DFT results

Compound	Symmetry	Case	Method	Remark	Result
NiNbTi	Ima2	neutral V$_{\mathrm{Ni}}$ center, 24-atom cell	DFT-HSE06	-	mean density of states in a window of roughly ±0.4 eV centred on E$_{F}$ 0.842 states/eV per atom
rock-salt InP	-	Ag$_{\mathrm{In}}$ center, 3.7% Ag	HSE03	doubtful	mean density of states in a window of roughly ±0.4 eV centred on E$_{F}$ 0.353 states/eV per atom
Sr2ZrAlO6	I4/mmm	-	vdW-DF-cx	-	mean density of states in a window of roughly ±0.4 eV centred on E$_{F}$ 0.473 states/eV per atom
Na2CoSe2	Ibam	-	DFT (LDA)	not the ground state	mean density of states in a window of roughly ±0.4 eV centred on E$_{F}$ 0.778 states/eV per atom; spin polarization around the Fermi energy -31.55 %; largest on-site spin moment 1.864 Bohr magnetons
WPt6Ni	P4/mmm	neutral W vacancy, 32-atom cell	DFT-HSE06	-	mean density of states in a window of roughly ±0.4 eV centred on E$_{F}$ 0.570 states/eV per atom; spin polarization around the Fermi energy -19.81 %; net spin magnetisation per cell 9.346 Bohr magnetons; largest on-site spin moment 1.086 Bohr magnetons
Ti$_{3}$Zr$_{3}$Ge$_{2}$P	P$\bar{6}$2m	neutral B$_{\mathrm{i}}$ center, 27-atom cell	optB88-vdW	-	mean density of states in a window of roughly ±0.4 eV centred on E$_{F}$ 0.554 states/eV per atom
FeOsBaO$_{6}$	P312	-	DFT-PBEsol	doubtful	mean density of states in a window of roughly ±0.4 eV centred on E$_{F}$ 0.488 states/eV per atom; largest on-site spin moment 1.261 Bohr magnetons
MnTaB$_{4}$	P6/mmm	neutral B$_{\mathrm{Mn}}$ center, 48-atom cell	DFT-HSE06	-	mean density of states in a window of roughly ±0.4 eV centred on E$_{F}$ 0.194 states/eV per atom; spin polarization around the Fermi energy 1.53 %; largest on-site spin moment 3.614 Bohr magnetons